First-principles data

KNiMoF6 [F-43m] | r2SCAN+U | computed VBM–CBM gap: 3.46 eV
Be6Al2O9 [Cm] | r2SCAN+U | K_0: 163 GPa
Na3Al(BO3)2 [P-1] | r2SCAN meta-GGA | average volume per atom: 10.0 Å³ per atom
tetragonal double perovskite Sr2CdWO6 | PBE0 | formation enthalpy: -2.42 eV atom⁻¹
K2ZnO2 [I4/mmm] | DFT (PBE) | formation enthalpy: -1.32 eV atom⁻¹
Ho2Th2SiSe3 [P4/mmm] | r2SCAN meta-GGA | shear modulus μ: 46 GPa | elastic modulus (E): 118 GPa
Ba2MnO4F2·H2O [P-421m] | r2SCAN+U (remark: the magnetic order is undecided) | magnetic moment: 0.00 Bohr magnetons per atom
LaRhTe [P63mc] | r2SCAN meta-GGA | DOS(E_F)/(mean DOS on the emptier side): 0.34 | average density of states on the emptier side: 0.55 per eV per atom